CeK2S3 [C2/m] by r2SCAN+rVV10 -> energy above the convex hull 0.0 meV per atom, cohesive energy 4.42 eV/atom, density 3.15 g/cm³